Calculated properties

## Cu substituting for Al at the coincidence interface of RuAl(110) with O-terminated α-quartz SiO2(0001), one solute atom per 1.26 nm², matched at 10:6 surface cells, rotated by 0°, SiO2 strained by 1.1% and -1%
r²SCAN results
remark: not checked against measurements; an idealized interface, with no sites tried inside the SiO2; the partner has distorted; may not be fully relaxed; the host has moments that may be an artifact; the interface was relaxed in a higher electronic state; the conductor would break within itself first; the fracture surfaces are metastable; the bare oxygen-rich face may have a lower form
free surface segregation energy, bulk RuAl substitutional site → RuAl fracture surface (negative when surface-bound): -1.37 eV